MS1 gives VSiGe in P3112 a calculated band gap of 0.0 eV. HSE06+D3 gives C16H10ZnN4O2 in P-1 (at a pressure of 4 GPa) a calculated smallest direct gap of 3.237 eV. PET-MAD-S 1.6 (machine-learned potential) predicts that MoWO6 in P4mm (-2% biaxial strain in the (001) plane) has a lowest optical phonon at the zone centre (negative if imaginary) of -133.9 cm⁻¹. HSE06 gives the cesium gallium telluride CsGaTe2 in Ama2 (+0.75% shear deformation between [100] and [001]) a calculated band gap of 2.3 eV. r2SCAN gives the lead cadmium sulfide Pb4CdS5 in R-3m a calculated band gap of 0.9 eV. SevenNet-l3i5+D3(BJ) (machine-learned potential) gives C4H10N2O2 in Pnma (biaxial ε∥ = -0.8%, (100) plane) an energy relative to the unstrained cell of 0.166 meV/atom and a mean in-plane stress, positive in tension of -0.337 GPa. r2SCAN predicts that Ta2Si2CGe3 in Cmm2 has a formation energy of 0.3 eV/atom. r2SCAN predicts that PuIr2Si2 in P4/nmm (+1.5% uniaxial strain along [110]) (remark: not the ground state) has a net magnetic moment of 1.0 μB/atom. rSCAN predicts that the cadmium lead selenide CdPb4Se5 in I4/mmm (biaxial ε∥ = +2%, (110) plane) has a volume of 29 Å³/atom. r²SCAN+D3(BJ) predicts that GeBi2S2Te2 in Pmm2 (at a pressure of 0.5 GPa) (remark: doubtful: the gap is so narrow that the bands may be crossed or inverted) has a calculated band gap of 0.0 eV. HSE06+D3(BJ) predicts that C6H2B2Cl2O4 in P-1 (at a pressure of 1 GPa) (remark: doubtful) has a hole mass (harmonic mean over directions) of 1.680 m_e. HSE06 predicts that the Pt-In compound Pt2In in P63/mmc has a formation energy of -0.5 eV/atom.